DFT results

Q: What does r²SCAN give for the (100) surface of SrAu3Si2 [C2/m] (14.6 Å film)?
A: The work function is 3.73 eV.

Task: estimate the PET-OMat-S (machine-learned potential) result for ordered CoGe1.5Sn0.25Si0.25 [Cm].
Answer: incompressibility 122 GPa

Q: What does SevenNet-0 (machine-learned potential) give for PbCdOCl2 [P21/c]?
A: The formation energy is -1.22 eV/atom.

Task: estimate the PBEsol+SOC result for a Te(Se) center (site 1 of 2) in a sheet of ordered GeS0.25Se0.75 (dopant: Te, 16.7%).
Answer: CBM depth below vacuum 3.43 eV

Task: estimate the vdW-DF-C09 result for ordered Ga0.4Al0.6(10-11) surface [R-3m] (7.5 Å slab) (remark: doubtful: it includes the strain energy of another functional's geometry).
Answer: surface energy 0.96 J m⁻²

Q: What does PET-MAD-S 1.6 (machine-learned potential) give for PtPdSi2 [Pmc21]?
A: The volume per atom is 14.9 Å³/atom.

Task: estimate the r²SCAN result for a P(N) center (3-fold site) in Ca3TaNb3N8 [R-3m] (dopant: P, 12.5%).
Answer: DOS near EF (about ±0.4 eV) 0.266 states/eV per atom

Q: What does r²SCAN give for a neutral v(K) center in K3AuSe2 [R-3c] (24-atom supercell)?
A: The computed largest energy gap near the Fermi level is 2.536 eV and the computed energy gap between occupied and unoccupied states is 0.000 eV.

Task: estimate the PBEsol result for TiRuCoGe [F-43m].
Answer: Debye temperature derived from elastic moduli 393.3 K

Q: What does PBEsol give for Ru5Sn7 [I4mm]?
A: The formation energy is -0.12 eV/atom.

Q: What does r²SCAN give for a neutral H(i) center in Ga4Al3P3As4 [Cm] (relative to the pure elements, supercell of 28 atoms)?
A: The defect formation enthalpy ΔHf is 1.92 eV.

Q: What does r²SCAN give for a neutral Cs vacancy in Cs2TcCl4I2 [I4/mmm] (36-atom cell)?
A: The DOS near EF (about ±0.4 eV) is 0.890 states/eV per atom.